Relaxed structures from a DFT study of Ge on Si's site at the Si core of the basal 90° Shockley partial in SiC (P63mc)

They can include metastable forms and reference structures, such as a clean host or a free molecule. Learned potentials proposed many of the starting structures, and made any amorphous part.

The defect in the dipole's cell (C448GeSi447, charge -2), relaxed in r2SCAN:
896
Lattice="19.5527 -20.1928 -1.5565 17.7566 20.1928 1.5522 0 0 12.3107" pbc="T T T"
C 8.89 -5.503 -0.064
C 17.579 -17.966 -0.016
Si 19.371 -17.341 -0.008
C 19.459 -15.448 -0.011
Si 15.945 -14.797 -0.011
Si 21.247 -14.826 -0.012
C 15.977 -12.905 -0.012
C 21.292 -12.92 -0.012
Si 14.212 -12.277 -0.012
Si 19.52 -12.29 -0.012
Si 24.858 -12.31 -0.019
C 14.207 -10.402 -0.013
C 19.523 -10.395 -0.011
C 24.867 -10.397 -0.014
Si 12.432 -9.791 -0.015
Si 17.746 -9.767 -0.011
Si 23.085 -9.756 -0.012
Si 28.432 -9.761 -0.015
C 12.412 -7.916 -0.019
C 17.72 -7.873 -0.01
C 23.075 -7.845 -0.009
C 28.441 -7.833 -0.008
Si 8.884 -7.352 -0.036
Si 14.172 -7.283 -0.013
Si 19.49 -7.241 -0.009
Si 24.856 -7.2 -0.008
Si 30.233 -7.207 -0.016
C 14.131 -5.405 -0.009
C 19.436 -5.35 -0.007
C 24.828 -5.289 -0.001
C 30.261 -5.292 -0.02
Si 10.645 -4.886 -0.02
Si 5.408 -4.81 -0.022
Si 15.876 -4.747 -0.006
Si 21.202 -4.706 -0.008
Si 32.081 -4.691 -0.011
Si 26.617 -4.626 0.036
C 10.653 -3.055 -0.009
C 5.489 -2.925 -0.019
C 15.775 -2.857 0.001
C 21.087 -2.811 -0.009
C 32.163 -2.787 -0.016
Si 13.99 -2.252 0.003
Si 3.788 -2.234 0.01
Si 19.267 -2.197 -0.004
Si 24.642 -2.116 0.018
Si 30.375 -2.112 -0.028
C 13.782 -0.365 0.028
C 19.052 -0.312 -0.001
C 36.011 -0.306 -0.007
C 26.561 -2.702 0.101
C 4.051 -0.345 0.07
Si 5.928 0.249 0.123
Si 11.987 0.231 0.071
Si 27.158 0.531 0.392
Si 9.401 0.209 1.201
C 8.071 -3.026 1.362
Si 25.068 0.534 1.414
C 8.963 2.097 1.413
C 20.231 -17.98 1.532
Si 22.036 -17.364 1.534
C 22.122 -15.465 1.529
C 16.81 -15.432 1.526
Si 18.589 -14.813 1.526
Si 23.923 -14.85 1.522
C 13.33 -12.883 1.527
C 18.631 -12.912 1.527
C 23.962 -12.937 1.522
Si 16.864 -12.284 1.526
Si 22.185 -12.296 1.526
C 11.551 -10.411 1.525
C 16.863 -10.398 1.527
C 22.193 -10.393 1.527
C 27.541 -10.408 1.523
Si 9.775 -9.807 1.523
Si 15.088 -9.778 1.526
Si 20.411 -9.762 1.528
Si 25.76 -9.755 1.526
C 9.765 -7.942 1.51
C 15.063 -7.893 1.525
C 20.391 -7.861 1.53
C 25.761 -7.833 1.53
Si 11.531 -7.324 1.525
Si 16.825 -7.257 1.529
Si 22.167 -7.226 1.53
Si 27.549 -7.19 1.536
C 6.256 -5.456 1.515
C 11.509 -5.463 1.529
C 16.773 -5.371 1.532
C 22.118 -5.331 1.532
C 27.557 -5.273 1.549
Si 8.029 -4.875 1.456
Si 13.243 -4.785 1.529
Si 18.528 -4.726 1.532
Si 23.893 -4.676 1.535
Si 29.384 -4.659 1.534
C 2.887 -2.872 1.541
C 13.169 -2.896 1.542
C 18.414 -2.833 1.535
C 23.774 -2.783 1.539
C 29.454 -2.763 1.534
Si 6.371 -2.354 1.526
Si 11.397 -2.308 1.526
Si 16.612 -2.215 1.542
Si 21.938 -2.174 1.535
Si 33.118 -2.174 1.527
C 1.342 -0.317 1.549
C 21.683 -0.291 1.534
C 33.364 -0.285 1.5
Si 19.887 0.329 1.542
Si 35.163 0.338 1.522
Si 29.928 0.395 1.525
C 19.718 2.222 1.543
Si 5.177 2.798 1.541
Si 10.746 2.759 1.517
Si 16.148 2.822 1.546
Si 21.463 2.865 1.541
Si 31.859 2.891 1.54
C 5.251 4.699 1.536
C 10.687 4.662 1.53
C 16.066 4.713 1.543
C 21.394 4.751 1.545
C 31.924 4.779 1.542
Si 7.056 5.309 1.51
Si 12.467 5.316 1.539
Si 17.836 5.355 1.543
Si 28.428 5.455 1.546
C 7.084 7.231 1.527
C 12.446 7.227 1.541
C 17.799 7.251 1.543
C 23.118 7.284 1.547
C 28.428 7.321 1.542
Si 10.656 7.854 1.538
Si 16.013 7.87 1.543
Si 21.342 7.888 1.544
Si 26.654 7.916 1.547
C 10.658 9.772 1.542
C 16.007 9.764 1.544
C 21.329 9.766 1.542
C 26.645 9.777 1.538
Si 14.228 10.402 1.544
Si 19.558 10.397 1.543
Si 24.869 10.384 1.539
C 14.251 12.307 1.547
C 19.572 12.287 1.544
C 24.866 12.251 1.534
Si 16.039 12.93 1.546
Si 21.347 12.9 1.542
C 16.096 14.822 1.549
C 21.389 14.78 1.542
Si 17.891 15.45 1.549
Si 27.66 -2.097 1.61
C 11.153 -0.42 1.592
C 16.389 -0.33 1.559
Si 3.149 0.307 1.568
Si 14.568 0.286 1.584
C 3.352 2.194 1.55
C 14.376 2.179 1.55
C 30.082 2.288 1.555
C 24.904 2.388 1.553
Si 26.66 2.988 1.6
C 26.664 4.846 1.572
Si 23.145 5.405 1.551
C 18.004 17.344 1.555
Si 16.256 17.995 1.552
C 28.157 -0.243 1.742
C 6.743 -0.521 1.759
C 8.275 -0.525 2.472
Si 8.808 -2.354 2.905
Si 8.883 -7.339 3.045
C 8.879 -5.479 3.019
Si 10.618 -4.83 3.049
Si 24.681 -2.12 3.047
C 30.821 -0.251 3.012
C 24.396 -0.237 3.006
Si 32.565 0.361 3.049
Si 7.937 2.723 2.972
C 7.955 4.644 3.027
C 17.575 -17.966 3.064
Si 19.366 -17.342 3.066
C 19.456 -15.447 3.067
Si 15.955 -14.787 3.065
Si 21.245 -14.823 3.067
C 15.983 -12.898 3.067
C 21.291 -12.919 3.064
Si 14.215 -12.28 3.067
Si 19.519 -12.289 3.066
Si 24.86 -12.312 3.059
C 14.209 -10.405 3.066
C 19.523 -10.395 3.067
C 24.868 -10.398 3.065
Si 12.435 -9.796 3.063
Si 17.745 -9.767 3.066
Si 23.086 -9.757 3.066
Si 28.433 -9.761 3.065
C 12.418 -7.927 3.059
C 17.719 -7.874 3.068
C 23.075 -7.845 3.068
C 28.442 -7.834 3.074
Si 14.174 -7.284 3.063
Si 19.489 -7.242 3.068
Si 24.858 -7.2 3.07
Si 30.234 -7.207 3.075
C 14.133 -5.406 3.064
C 19.435 -5.352 3.071
C 24.831 -5.29 3.071
C 30.263 -5.292 3.085
Si 5.408 -4.816 3.064
Si 15.875 -4.746 3.071
Si 21.2 -4.707 3.072
Si 32.087 -4.698 3.075
Si 26.621 -4.623 3.077
C 5.495 -2.941 3.072
C 10.575 -2.936 3.056
C 15.772 -2.853 3.079
C 21.08 -2.815 3.073
C 32.183 -2.805 3.078
C 26.571 -2.691 3.08
Si 3.783 -2.245 3.08
Si 13.981 -2.246 3.086
Si 19.264 -2.198 3.076
Si 30.413 -2.113 3.07
C 3.97 -0.35 3.11
C 13.698 -0.365 3.14
C 19.041 -0.314 3.075
C 36.001 -0.304 3.073
Si 5.76 0.245 3.145
Si 0.504 0.325 3.093
Si 17.243 0.312 3.087
Si 22.546 0.36 3.053
C 6.065 2.134 3.067
C 11.657 2.12 3.086
C 17.064 2.206 3.083
C 22.347 2.248 3.082
C 32.71 2.254 3.074
C 27.524 2.375 3.145
Si 13.447 2.783 3.09
Si 18.819 2.844 3.08
Si 24.065 2.931 3.102
Si 34.489 2.871 3.076
Si 29.277 2.995 3.089
C 13.375 4.682 3.081
C 18.739 4.732 3.081
C 24.028 4.803 3.1
C 29.301 4.849 3.081
Si 9.757 5.278 3.065
Si 15.155 5.335 3.083
Si 20.499 5.374 3.083
Si 25.783 5.444 3.105
Si 31.075 5.434 3.081
C 9.763 7.209 3.076
C 15.123 7.239 3.082
C 20.463 7.263 3.083
C 25.771 7.312 3.09
Si 7.981 7.863 3.07
Si 13.334 7.86 3.082
Si 18.683 7.878 3.082
Si 23.995 7.904 3.085
Si 29.315 7.917 3.081
C 13.332 9.767 3.083
C 18.672 9.765 3.082
C 23.984 9.771 3.079
Si 11.552 10.419 3.082
Si 16.898 10.399 3.083
Si 22.212 10.391 3.081
C 11.569 12.341 3.085
C 16.919 12.296 3.084
C 22.217 12.271 3.08
Si 18.699 12.919 3.084
Si 23.991 12.87 3.073
Si 13.366 12.95 3.084
C 13.412 14.849 3.085
C 18.753 14.807 3.086
Si 20.538 15.429 3.084
Si 15.222 15.466 3.087
C 15.328 17.362 3.088
Si 18.91 17.983 3.094
Si 11.818 0.221 3.187
Si 27.877 0.561 3.445
Si 8.334 0.218 4.295
C 8.056 -3.005 4.495
Si 29.972 0.537 4.471
C 8.792 2.083 4.503
C 20.229 -17.978 4.606
Si 22.037 -17.356 4.611
C 22.122 -15.462 4.603
C 16.809 -15.435 4.605
Si 23.92 -14.852 4.597
Si 18.59 -14.811 4.607
C 13.327 -12.89 4.606
C 18.631 -12.912 4.606
C 23.962 -12.937 4.598
Si 16.864 -12.283 4.606
Si 22.185 -12.296 4.603
C 11.552 -10.41 4.602
C 16.862 -10.397 4.606
C 22.193 -10.393 4.605
C 27.54 -10.409 4.6
Si 9.776 -9.808 4.598
Si 15.088 -9.775 4.604
Si 20.412 -9.762 4.606
Si 25.761 -9.753 4.603
C 9.766 -7.945 4.583
C 15.062 -7.891 4.604
C 20.392 -7.859 4.607
C 25.76 -7.83 4.608
Si 11.529 -7.322 4.589
Si 16.825 -7.256 4.606
Si 22.17 -7.223 4.608
Si 27.544 -7.181 4.613
C 6.257 -5.462 4.596
C 11.508 -5.458 4.582
C 16.772 -5.371 4.609
C 22.125 -5.325 4.61
C 27.535 -5.247 4.625
Si 8.02 -4.865 4.555
Si 13.249 -4.797 4.603
Si 18.527 -4.725 4.611
Si 23.903 -4.669 4.608
Si 29.34 -4.607 4.61
C 2.89 -2.867 4.62
C 13.183 -2.918 4.613
C 18.412 -2.833 4.615
C 23.81 -2.767 4.602
C 29.339 -2.634 4.606
Si 11.416 -2.362 4.626
Si 6.374 -2.295 4.608
Si 16.613 -2.216 4.618
Si 21.95 -2.172 4.605
Si 33.129 -2.174 4.607
C 1.358 -0.318 4.64
C 16.402 -0.33 4.625
C 21.688 -0.292 4.584
C 33.365 -0.285 4.602
Si 14.593 0.288 4.641
Si 19.888 0.328 4.604
Si 35.162 0.339 4.616
Si 25.109 0.388 4.6
C 3.365 2.19 4.634
C 14.392 2.182 4.623
C 19.714 2.221 4.618
C 24.952 2.288 4.631
C 30.141 2.389 4.618
Si 10.676 2.686 4.597
Si 5.197 2.785 4.63
Si 16.155 2.825 4.622
Si 21.457 2.865 4.618
Si 31.895 2.935 4.616
C 10.654 4.621 4.611
C 5.258 4.69 4.615
C 16.07 4.715 4.62
C 21.391 4.752 4.621
C 26.662 4.836 4.646
C 31.943 4.808 4.617
Si 7.063 5.295 4.587
Si 12.45 5.296 4.617
Si 17.838 5.357 4.62
Si 23.139 5.417 4.627
Si 28.429 5.446 4.629
C 7.087 7.223 4.605
C 12.439 7.216 4.618
C 17.8 7.252 4.621
C 23.115 7.292 4.624
C 28.428 7.316 4.622
Si 10.654 7.854 4.615
Si 16.014 7.87 4.62
Si 21.34 7.891 4.622
Si 26.654 7.915 4.625
C 10.658 9.772 4.619
C 16.007 9.765 4.621
C 21.327 9.768 4.62
C 26.645 9.775 4.615
Si 14.229 10.404 4.621
Si 19.557 10.397 4.621
Si 24.87 10.385 4.616
C 14.251 12.31 4.623
C 19.571 12.286 4.622
C 24.867 12.256 4.611
Si 16.04 12.931 4.623
Si 21.346 12.899 4.619
C 16.096 14.823 4.625
C 21.388 14.778 4.621
Si 17.891 15.452 4.626
C 18.003 17.348 4.632
Si 16.253 17.997 4.629
Si 27.379 -2.065 4.672
C 6.589 -0.401 4.688
Si 3.175 0.302 4.665
Si 26.666 2.974 4.67
C 11.023 -0.534 4.836
C 26.882 -0.233 4.789
C 9.481 -0.553 5.512
Si 8.974 -2.383 5.97
C 17.579 -17.966 6.14
Si 19.371 -17.341 6.147
C 19.458 -15.448 6.144
Si 15.946 -14.797 6.143
Si 21.247 -14.826 6.143
C 15.977 -12.905 6.143
C 21.292 -12.92 6.143
Si 14.213 -12.276 6.143
Si 19.52 -12.289 6.144
Si 24.858 -12.31 6.136
C 14.207 -10.401 6.142
C 19.523 -10.395 6.144
C 24.867 -10.397 6.142
Si 12.432 -9.791 6.141
Si 17.746 -9.767 6.144
Si 23.085 -9.755 6.144
Si 28.432 -9.761 6.14
C 12.412 -7.916 6.136
C 17.72 -7.873 6.145
C 23.075 -7.844 6.146
C 28.442 -7.832 6.147
Si 8.884 -7.352 6.12
Si 14.172 -7.283 6.143
Si 19.49 -7.241 6.147
Si 24.857 -7.199 6.147
Si 30.234 -7.207 6.139
C 8.89 -5.503 6.092
C 14.131 -5.405 6.146
C 19.436 -5.35 6.149
C 30.262 -5.292 6.134
Si 10.645 -4.886 6.136
Si 5.408 -4.81 6.133
Si 15.876 -4.747 6.149
Si 21.202 -4.706 6.148
Si 32.082 -4.691 6.143
C 10.653 -3.055 6.146
C 5.489 -2.925 6.136
C 21.087 -2.811 6.147
C 32.166 -2.788 6.138
Si 30.379 -2.11 6.125
C 24.231 -0.26 6.108
C 36.012 -0.306 6.148
C 30.658 -0.22 6.07
Si 22.487 0.351 6.132
Si 32.506 0.371 6.121
C 11.683 2.123 6.142
Si 7.945 2.722 6.091
C 7.958 4.646 6.126
Si 9.758 5.284 6.145
Si 7.981 7.863 6.147
C 24.829 -5.287 6.153
Si 26.619 -4.621 6.185
C 15.775 -2.857 6.157
C 26.564 -2.692 6.242
Si 13.99 -2.252 6.159
Si 3.788 -2.234 6.165
Si 19.267 -2.197 6.151
Si 24.644 -2.115 6.169
C 13.782 -0.365 6.183
C 4.051 -0.345 6.226
C 19.052 -0.312 6.155
Si 11.987 0.231 6.227
Si 0.497 0.326 6.165
Si 17.238 0.311 6.167
C 6.097 2.142 6.183
C 17.062 2.204 6.163
C 22.34 2.248 6.153
C 32.7 2.255 6.153
C 27.511 2.359 6.22
Si 13.459 2.796 6.154
Si 18.82 2.841 6.16
Si 24.062 2.934 6.154
Si 29.27 2.947 6.172
Si 34.483 2.865 6.155
C 13.381 4.689 6.156
C 18.739 4.73 6.16
C 24.027 4.805 6.158
C 29.294 4.821 6.166
Si 15.158 5.338 6.157
Si 20.499 5.373 6.161
Si 25.783 5.446 6.177
Si 31.068 5.421 6.158
C 9.763 7.212 6.153
C 15.125 7.24 6.159
C 20.463 7.262 6.161
C 25.77 7.313 6.165
Si 13.335 7.859 6.156
Si 18.683 7.878 6.16
Si 23.995 7.904 6.162
Si 29.316 7.919 6.158
C 13.334 9.764 6.158
C 18.672 9.765 6.16
C 23.984 9.771 6.157
Si 11.554 10.413 6.159
Si 16.898 10.399 6.161
Si 22.211 10.391 6.158
C 11.574 12.33 6.163
C 16.918 12.297 6.162
C 22.217 12.27 6.157
Si 13.368 12.948 6.164
Si 18.699 12.919 6.161
Si 23.991 12.867 6.152
C 13.418 14.845 6.167
C 18.753 14.808 6.163
Si 20.538 15.431 6.163
Si 15.225 15.465 6.166
C 15.335 17.361 6.168
Si 18.912 17.983 6.174
Si 5.928 0.249 6.279
Si 27.165 0.54 6.507
Si 9.401 0.209 7.356
C 8.071 -3.026 7.517
Si 8.029 -4.875 7.612
Si 25.082 0.534 7.563
C 8.963 2.098 7.569
C 20.231 -17.98 7.687
Si 22.036 -17.364 7.69
C 22.122 -15.465 7.684
C 16.81 -15.432 7.681
Si 18.589 -14.813 7.681
Si 23.923 -14.85 7.678
C 13.332 -12.88 7.682
C 18.631 -12.912 7.682
C 23.961 -12.937 7.677
Si 16.864 -12.284 7.681
Si 22.185 -12.296 7.681
C 11.551 -10.41 7.681
C 16.863 -10.398 7.682
C 22.193 -10.392 7.682
C 27.541 -10.408 7.679
Si 9.775 -9.807 7.678
Si 15.088 -9.777 7.682
Si 20.411 -9.762 7.683
Si 25.76 -9.755 7.681
C 9.765 -7.942 7.666
C 15.063 -7.893 7.681
C 20.391 -7.861 7.685
C 25.761 -7.832 7.685
Si 11.53 -7.324 7.68
Si 16.825 -7.257 7.684
Si 22.167 -7.226 7.685
Si 27.548 -7.188 7.691
C 6.256 -5.456 7.67
C 11.509 -5.463 7.684
C 16.773 -5.371 7.687
C 22.119 -5.33 7.687
C 27.557 -5.27 7.702
Si 13.243 -4.786 7.685
Si 18.528 -4.726 7.688
Si 23.894 -4.675 7.69
Si 29.386 -4.661 7.688
C 2.887 -2.871 7.696
C 13.169 -2.896 7.697
C 18.414 -2.833 7.691
C 23.778 -2.781 7.693
C 29.459 -2.768 7.688
Si 6.371 -2.355 7.681
Si 11.396 -2.308 7.681
Si 16.612 -2.216 7.697
Si 21.94 -2.174 7.69
Si 33.118 -2.175 7.682
Si 27.665 -2.102 7.748
C 11.153 -0.42 7.747
C 1.342 -0.317 7.705
C 16.389 -0.33 7.715
C 21.69 -0.291 7.688
C 33.364 -0.285 7.654
Si 3.148 0.307 7.724
Si 14.568 0.286 7.739
Si 19.891 0.329 7.697
Si 35.163 0.337 7.677
Si 29.938 0.392 7.661
C 3.352 2.194 7.706
C 14.377 2.179 7.706
C 19.719 2.222 7.698
C 30.081 2.287 7.708
C 24.908 2.388 7.706
Si 5.177 2.797 7.697
Si 10.746 2.759 7.672
Si 16.148 2.822 7.701
Si 21.465 2.865 7.696
Si 31.859 2.891 7.694
Si 26.659 3.001 7.749
C 5.25 4.699 7.692
C 10.687 4.662 7.686
C 16.066 4.713 7.698
C 21.395 4.751 7.7
C 31.925 4.78 7.697
C 26.663 4.856 7.723
Si 7.056 5.309 7.666
Si 12.467 5.316 7.694
Si 17.836 5.355 7.699
Si 23.147 5.404 7.706
Si 28.429 5.459 7.7
C 7.084 7.231 7.682
C 12.446 7.227 7.697
C 17.799 7.251 7.699
C 23.119 7.284 7.702
C 28.429 7.324 7.697
Si 10.656 7.854 7.694
Si 16.013 7.87 7.699
Si 21.342 7.888 7.699
Si 26.654 7.916 7.702
C 10.658 9.772 7.698
C 16.007 9.764 7.699
C 21.329 9.766 7.697
C 26.645 9.777 7.693
Si 14.228 10.402 7.699
Si 19.558 10.397 7.699
Si 24.869 10.384 7.695
C 14.251 12.307 7.702
C 19.572 12.287 7.699
C 24.866 12.251 7.69
Si 16.039 12.93 7.701
Si 21.347 12.9 7.697
C 16.096 14.822 7.704
C 21.389 14.78 7.698
Si 17.891 15.45 7.704
C 18.004 17.344 7.71
Si 16.256 17.995 7.707
C 28.178 -0.265 7.817
C 6.743 -0.521 7.915
C 8.275 -0.525 8.628
Si 8.808 -2.354 9.06
Si 7.937 2.723 9.127
C 17.574 -17.966 9.22
Si 19.366 -17.342 9.221
C 19.456 -15.447 9.222
Si 15.955 -14.786 9.221
Si 21.245 -14.823 9.222
C 15.983 -12.898 9.222
C 21.291 -12.919 9.22
Si 14.215 -12.279 9.223
Si 19.519 -12.289 9.222
Si 24.86 -12.312 9.214
C 14.209 -10.404 9.222
C 19.523 -10.395 9.222
C 24.868 -10.398 9.22
Si 12.435 -9.796 9.219
Si 17.745 -9.767 9.222
Si 23.086 -9.756 9.222
Si 28.432 -9.76 9.22
C 12.418 -7.926 9.214
C 17.72 -7.874 9.223
C 23.076 -7.844 9.224
C 28.442 -7.833 9.229
Si 8.883 -7.339 9.2
Si 14.174 -7.284 9.218
Si 19.489 -7.242 9.224
Si 24.858 -7.199 9.225
Si 30.234 -7.208 9.231
C 8.879 -5.479 9.175
C 14.133 -5.406 9.22
C 19.435 -5.352 9.227
C 24.832 -5.289 9.226
C 30.263 -5.293 9.241
Si 5.408 -4.816 9.219
Si 10.618 -4.83 9.204
Si 15.875 -4.746 9.226
Si 21.201 -4.707 9.227
Si 32.087 -4.699 9.23
Si 26.623 -4.621 9.231
C 5.495 -2.941 9.228
C 10.575 -2.936 9.211
C 15.772 -2.853 9.234
C 21.082 -2.815 9.228
C 32.182 -2.805 9.233
C 26.576 -2.687 9.232
Si 3.783 -2.245 9.235
Si 13.981 -2.246 9.241
Si 19.265 -2.198 9.231
Si 24.685 -2.118 9.201
Si 30.412 -2.116 9.225
C 19.043 -0.314 9.229
C 30.818 -0.251 9.165
C 35.999 -0.304 9.229
C 24.408 -0.235 9.161
Si 0.503 0.325 9.249
Si 17.244 0.312 9.242
Si 22.552 0.36 9.208
Si 32.566 0.361 9.201
C 6.065 2.134 9.223
C 11.657 2.12 9.242
C 17.065 2.206 9.238
C 22.35 2.248 9.237
C 32.71 2.254 9.228
Si 13.447 2.783 9.245
Si 18.82 2.844 9.235
Si 34.489 2.871 9.231
Si 29.28 3.009 9.241
C 7.955 4.644 9.182
C 13.375 4.682 9.236
C 18.739 4.732 9.236
C 29.306 4.859 9.236
Si 9.757 5.278 9.22
Si 15.155 5.335 9.238
Si 20.499 5.374 9.238
Si 31.078 5.438 9.235
C 9.763 7.209 9.231
C 15.123 7.239 9.238
C 20.463 7.263 9.238
C 25.771 7.314 9.245
Si 7.981 7.863 9.225
Si 13.334 7.86 9.237
Si 18.683 7.878 9.237
Si 23.995 7.904 9.241
Si 29.316 7.918 9.237
C 13.332 9.767 9.239
C 18.672 9.765 9.237
C 23.984 9.771 9.235
Si 11.552 10.419 9.237
Si 16.898 10.399 9.238
Si 22.212 10.391 9.236
C 11.569 12.341 9.241
C 16.919 12.296 9.24
C 22.217 12.271 9.235
Si 18.699 12.919 9.239
Si 23.99 12.87 9.228
Si 13.366 12.95 9.239
C 13.412 14.848 9.241
C 18.753 14.807 9.242
Si 20.538 15.429 9.239
Si 15.222 15.466 9.242
C 15.328 17.362 9.243
Si 18.909 17.983 9.249
C 3.97 -0.35 9.265
C 13.698 -0.365 9.296
Si 5.76 0.245 9.3
Si 11.818 0.221 9.342
C 27.522 2.433 9.297
Si 24.068 2.929 9.257
C 24.03 4.802 9.256
Si 25.783 5.446 9.261
Ge 27.887 0.545 9.607
Si 8.334 0.218 10.451
Si 30.002 0.54 10.635
C 9.766 -7.945 10.739
Si 11.529 -7.322 10.744
C 11.508 -5.458 10.737
Si 8.02 -4.865 10.711
C 8.056 -3.005 10.651
C 21.689 -0.292 10.738
C 8.792 2.083 10.658
Si 7.063 5.295 10.742
C 20.229 -17.978 10.761
Si 22.037 -17.356 10.767
C 22.122 -15.462 10.758
C 16.808 -15.435 10.761
Si 23.92 -14.852 10.752
Si 18.59 -14.811 10.762
C 13.327 -12.891 10.762
C 18.631 -12.912 10.761
C 23.962 -12.937 10.753
Si 16.864 -12.283 10.762
Si 22.185 -12.296 10.758
C 11.552 -10.41 10.758
C 16.862 -10.397 10.761
C 22.193 -10.393 10.76
C 27.54 -10.409 10.755
Si 9.776 -9.808 10.753
Si 15.088 -9.775 10.76
Si 20.412 -9.762 10.761
Si 25.761 -9.753 10.759
C 15.062 -7.891 10.759
C 20.392 -7.859 10.762
C 25.76 -7.83 10.764
Si 16.825 -7.256 10.761
Si 22.17 -7.222 10.763
Si 27.543 -7.18 10.768
C 6.257 -5.462 10.752
C 16.772 -5.371 10.765
C 22.126 -5.324 10.765
C 27.534 -5.247 10.782
Si 13.249 -4.797 10.759
Si 18.528 -4.725 10.766
Si 23.904 -4.669 10.764
Si 29.339 -4.608 10.766
C 2.89 -2.867 10.776
C 13.183 -2.918 10.769
C 18.413 -2.833 10.769
C 23.812 -2.766 10.757
C 29.337 -2.635 10.763
Si 11.416 -2.362 10.781
Si 6.374 -2.295 10.763
Si 16.613 -2.216 10.773
Si 21.951 -2.172 10.76
Si 33.127 -2.175 10.763
Si 27.371 -2.081 10.841
C 6.59 -0.401 10.843
C 1.358 -0.318 10.796
C 16.403 -0.33 10.78
C 33.359 -0.284 10.76
Si 3.175 0.302 10.82
Si 14.593 0.288 10.796
Si 19.888 0.328 10.759
Si 35.16 0.34 10.772
Si 25.105 0.384 10.768
C 3.365 2.19 10.789
C 14.392 2.182 10.779
C 19.715 2.221 10.773
C 24.953 2.285 10.789
C 30.141 2.39 10.772
Si 10.676 2.686 10.753
Si 5.197 2.785 10.786
Si 16.156 2.825 10.777
Si 21.458 2.865 10.773
Si 31.896 2.937 10.771
Si 26.662 2.982 10.831
C 10.654 4.621 10.766
C 5.258 4.69 10.771
C 16.07 4.715 10.775
C 21.392 4.752 10.776
C 26.66 4.842 10.807
C 31.943 4.809 10.773
Si 12.45 5.296 10.773
Si 17.838 5.357 10.775
Si 23.14 5.416 10.782
Si 28.429 5.448 10.786
C 7.087 7.223 10.761
C 12.439 7.216 10.774
C 17.8 7.252 10.776
C 23.115 7.291 10.779
C 28.429 7.317 10.778
Si 10.654 7.854 10.771
Si 16.014 7.87 10.776
Si 21.34 7.891 10.777
Si 26.654 7.914 10.781
C 10.658 9.772 10.775
C 16.007 9.765 10.776
C 21.328 9.767 10.775
C 26.645 9.775 10.771
Si 14.229 10.404 10.776
Si 19.557 10.397 10.776
Si 24.87 10.386 10.772
C 14.251 12.31 10.778
C 19.571 12.286 10.777
C 24.867 12.256 10.767
Si 16.039 12.931 10.779
Si 21.346 12.899 10.775
C 16.095 14.823 10.781
C 21.388 14.778 10.776
Si 17.891 15.452 10.781
C 18.003 17.348 10.787
Si 16.252 17.997 10.784
C 11.023 -0.534 10.991
C 26.85 -0.272 11.01
C 9.481 -0.553 11.667
Si 8.974 -2.383 12.125
C 30.646 -0.221 12.238
Si 7.945 2.722 12.246
C 24.22 -0.26 12.27
Si 0.496 0.326 12.32
Si 17.238 0.311 12.322
Si 22.48 0.352 12.29
Si 32.504 0.372 12.282
C 6.097 2.142 12.338
C 11.683 2.123 12.297
C 17.062 2.204 12.318
C 22.339 2.248 12.309
C 32.699 2.255 12.309
Si 13.459 2.796 12.309
Si 18.819 2.841 12.315
Si 24.061 2.934 12.311
Si 29.268 2.944 12.329
Si 34.482 2.865 12.311
C 7.958 4.646 12.281
C 13.381 4.689 12.311
C 18.739 4.73 12.315
C 24.026 4.804 12.314
C 29.293 4.818 12.322
Si 9.758 5.284 12.3
Si 15.158 5.338 12.312
Si 20.499 5.373 12.316
Si 25.782 5.446 12.337
Si 31.067 5.42 12.314
C 9.763 7.212 12.308
C 15.125 7.24 12.314
C 20.463 7.262 12.316
C 25.77 7.313 12.323
Si 7.981 7.863 12.302
Si 13.335 7.859 12.312
Si 18.683 7.878 12.316
Si 23.995 7.904 12.318
Si 29.315 7.918 12.314
C 13.334 9.764 12.314
C 18.672 9.765 12.315
C 23.984 9.771 12.312
Si 11.554 10.413 12.314
Si 16.898 10.399 12.316
Si 22.211 10.391 12.313
C 11.574 12.33 12.319
C 16.918 12.297 12.317
C 22.217 12.27 12.313
Si 13.368 12.948 12.32
Si 18.699 12.919 12.316
Si 23.991 12.867 12.307
C 13.417 14.845 12.323
C 18.753 14.808 12.319
Si 20.538 15.431 12.318
Si 15.224 15.465 12.321
C 15.334 17.362 12.324
Si 18.912 17.983 12.33
C 27.51 2.348 12.378
